When a-Ga₂O₃ containing one V_O (180-atom sample no. 8, Fermi level at the conduction band minimum, against ½O2) is calculated with HSE06 (remark: a learned potential made the glass; not checked against measurements), the lowest formation energy plus long-range migration barrier (charge +2) is 5.59 eV.
When interstitial H in amorphous In-Ga oxide (In:Ga = 2:1) (180-atom sample no. 4, Fermi level at the conduction band minimum, against ½H2) is calculated with DD-PBE0 (remark: a learned potential made the glass; the activation energy is too high, to judge by measurements), the lowest formation energy plus long-range migration barrier (charge +1) is 0.44 eV.
When H_i in low-density a-InGaZnO₄ (ρ = 5.24 g/cm³) (168-atom sample no. 8, Fermi level at the conduction band minimum, against ½H2) is calculated with HISS (remark: a learned potential made the glass; the activation energy is too high, to judge by measurements), the lowest formation energy plus long-range migration barrier (charge +1) is 1.10 eV.
When interstitial hydrogen in amorphous indium gallium zinc oxide (In:Ga:Zn = 1:2:1) (171-atom sample no. 6, Fermi level at the conduction band minimum, against ½H2) is calculated with DD-PBE0 (remark: a learned potential made the glass; the activation energy is too high, to judge by measurements), the lowest formation energy plus long-range migration barrier (charge +1) is 0.96 eV.